DFT results

Compound; System; Method; a [Å]; c [Å]; ⟨d⟩ from the doped site to its 6 NNs [Å]; Relative change in mean atomic volume [%]
rhombohedral AlLaO₃; nickel-on-aluminum substitution (Ni_Al), dopant: Ni, 25%; r2SCAN meta-GGA; 5.387; 13.14; 1.944; 0.979